DFT results

crystal & space group & case & method & remark & result \\
\hline
CeH2P2O6 & P-3m1 & ultrathin sheet, 2 layers thick & HSE06+D3 & - & cleavage energy 0.22 J/m² \\
intermetallic TiNb2Ga4 & I4/mmm & (101) face, 4.2 Å thick film & HSE & - & density of states within about 0.2 eV of the Fermi level 0.565 states/eV per atom \\
intermetallic Ba2Mg6Ga3 & P31m & - & r²SCAN & - & density of states within about 0.4 eV of the Fermi level 0.635 states/eV per atom \\
L12 Pt3Sn & Pm-3m & Lu substituting for Sn, 1 in 8 & rVV10 & - & density of states within about 0.4 eV of the Fermi level 0.379 states/eV per atom \\
Y3PTe2 & P-3m1 & (10-10) face, 14.3 Å thick film & SCAN+rVV10 & - & work function 3.52 eV \\
In2SiO5 & P-1 & Pb_In (site 4 of 4), 1/8 substitution & HSE & doubtful: a hybrid seldom loses a moment, so this one has probably kept a false state from its start & calculated widest gap near the Fermi level 2.102 eV; calculated gap between filled and empty levels 0.000 eV; net spin moment of the cell 0.000 μB; largest spin moment on one atom 0.000 μB \\
Ba3SrCa4Bi4S2 & Amm2 & - & HSE & - & calculated band gap 1.12 eV \\
strontium tantalum oxide SrTa4O11 & P6322 & Ir_Ta (site 2 of 2), 1/8 substitution & GGA-PBEsol & - & net spin moment of the cell 2 μB; largest spin moment on one atom 0.857 μB \\
palladium cobalt germanide PdCo2Ge2 & P4/mbm & (100) face, 10.2 Å thick film & GGA-PBEsol & - & surface energy 2.02 J/m² \\
Bi2Sb2STe5 & P2/m & - & r2SCAN+D3(BJ) & - & hole mass (harmonic mean over directions) 0.119 m_e \\
In4Al4P3As5 & Cm & neutral As_Al (next to 2 As and 2 P), vs. pure elements, 32 atoms/cell & LDA & doubtful: it includes the strain energy of another functional's geometry & defect formation energy 2.29 eV \\
InGa3TeSe3 & Cm & sheet, 2 layers & r2SCAN+D4 & doubtful & ionization potential 5.53 eV \\